Simulation summary

| Formula | Space group | Case | Method | Remark | Result | expt. |
|---|---|---|---|---|---|---|
| ScZn2Ga | P4/mmm | - | DFT-PBEsol | without LO-TO splitting | top zone-centre optical mode 261 cm^-1 | - |
| O1-NiO2 | P-3m1 | - | DFT (LDA) | - | calculated energy band gap 0.60 eV | - |
| Zn3Al | Pm-3m | - | WC+SOC | - | calculated energy band gap 0.00 eV | - |
| InGeBi | Cm | - | SevenNet-0 (machine-learned potential) | doubtful: it relaxed to a cell whose proportions differ from the given one's by over 8% | mean atomic volume 27.3 Å^3/atom | - |
| BaAg2Se2 | I4/mmm | - | B3LYP | - | calculated minimum direct band gap 1.916 eV | - |
| Ga2S5 | C2/m | - | r2SCAN+D3(BJ) | - | density 3.341 g/cm3; mean nearest-neighbour distance 2.269 Å; a-axis lattice constant 11.95 Å; lattice constant b 3.554 Å; cell parameter along the c axis 8.635 Å; conventional-cell β 125.6 ° | - |
| Au3Cu5 | Cmmm | at 3 GPa | r2SCAN+SOC | - | electronic DOS in a window of about ±0.2 eV centered on the Fermi energy 0.281 states/eV per atom | - |
| Ge6SeS5 | Cm | - | r2SCAN+rVV10 | - | ΔH_f -0.31 eV per atom | - |
| SnHfF6 | Fm-3m | - | PET-MAD-S 1.6 (machine-learned potential) | - | bulk modulus 65 GPa | - |
| BaGeAs2O8 | C2/m | -1% biaxial strain in the (001) plane | HSE06+BSE | - | binding energy of the lowest Q = 0 exciton 0.721 eV; lowest dipole-allowed exciton energy 4.562 eV; n_BSE(589 nm) 1.846 | - |
| LaLuO3 | P-6m2 | - | DFT-PBEsol | - | ε_s 14.2 | LaLuO3 (perovskite, Pnma): static permittivity 22 (single crystal) |
| KRhS2 | R-3m | - | PBEsol+DMFT | - | calculated energy band gap 0.47 eV | - |